{"formula": "Cl/Si(100) at a coverage of 10.2 atoms/nm² (starting from the clean p(2×2) buckled-dimer surface)", "case": "one impact of a neutral 25 eV Ar atom, incident along the normal, aimed at a point 0.1 Å from the highest atom, which is Cl, on a line that passes 0.10 Å from Cl 1.0 Å above the top and 1.68 Å from Si at the top, slab at 0 K, at the moment of the greatest force on the projectile", "xc": "PBEsol on r2SCAN geometries", "remark": "not checked against measurements; one trajectory, not a mean", "potential energy relative to the slab at rest and the projectile at infinity [eV]": 11.79}